DFT results

Mo4GeC2As [P-6m2] was studied in MACE-MPA-0 (machine-learned potential) (remark: without LO-TO splitting), where its highest phonon wavenumber at q = 0 (without LO–TO splitting) equals 392 cm⁻¹.

UCd2P2O10 [C2/m] was studied in PBEsol (remark: without LO-TO splitting), where its highest phonon wavenumber at q = 0 (without LO–TO splitting) equals 1049 cm⁻¹.

Within WC, CuCoAl2 [P4/mmm] (remark: without LO-TO splitting) is found to have a highest phonon wavenumber at q = 0 (without LO–TO splitting) of 360 cm⁻¹.

Within PET-OMat-S (machine-learned potential), RbCN [R3m] (remark: without LO-TO splitting) is found to have a highest phonon wavenumber at q = 0 (without LO–TO splitting) of 2094 cm⁻¹.